Computed values

Formula & System & Theory & Co 3d character of the excess-electron orbital in the relaxed anion [%] & √⟨r²⟩ of the excess-electron orbital at the anion's equilibrium structure [Å] \\
\hline
gaseous Co(NH2)(iPr-amd) & name: amido(N,N'-diisopropylacetamidinato)cobalt & ωB97M-V//ωB97X-D3(BJ) & 93 & 0.9 \\